Crystal, System, Method, Result
Si, "migration of the B(Si)–Va(Si) pair, charge state 0, unpaired electrons: 1", hybrid DFT (HSE06), migration barrier (in all three dimensions) 2.56 eV; top of the highest hop in which the guest moves 2.56 eV
orthorhombic YF₃, "Cu diffusing interstitially, charge state +2, unpaired electrons: 1", DFT (r2SCAN), migration barrier (along [0 1 0]) 1.70 eV; upper bound on the migration barrier (in all three dimensions) 2.38 eV
InP, "Au diffusing interstitially, charge state +1", DFT (r2SCAN), migration barrier (in all three dimensions) 0.66 eV
rutile TiO₂, "migration of the Ge(Ti)–Va(Ti) pair, charge state -4", hybrid DFT (HSE06), migration barrier (along [0 0 1]) 1.62 eV; top of the highest hop in which the guest moves 1.58 eV